Simulation summary

| compound | method | remark | result |
|---|---|---|---|
| Ru(C₂H₅)(ad) + H(ad) → Ru(ad) + C₂H₆(ad) on Ru(0001) | harmonic transition-state theory on r2SCAN+rVV10//rev-vdW-DF2 | the same calculation in rev-vdW-DF2 missed its lab check on barriers; only an estimate, as no saddle converged | log10 of the forward rate constant in s⁻¹ at 200 °C, per site at unit coverages 3.9; log10 of the forward rate constant in s⁻¹ at 300 °C, per site at unit coverages 5.6; log10 of the forward rate constant in s⁻¹ at 400 °C, per site at unit coverages 6.9; log10 k_b (s⁻¹ per site, unit coverages) at 300 °C 10.0 |
| decomposition of surface-bound CH₃CCHC(C)O to surface-bound CH₃CCHCC and oxygen adatom on Mo(321) | harmonic transition-state theory on rev-vdW-DF2 | this method missed its lab check on barriers | 200 °C forward rate constant, log10(k/s⁻¹) 7.3; 300 °C forward rate constant, log10(k/s⁻¹) 8.3; 400 °C forward rate constant, log10(k/s⁻¹) 9.1; log10 k_b (s⁻¹ per site, unit coverages) at 300 °C -5.8 |